CsZnP (P63/mmc) | HSE06 | theoretical bandgap energy: 1.1 eV
Sr5GdMg6O12 (P21/m) | r2SCAN | bulk modulus B_0: 110 GPa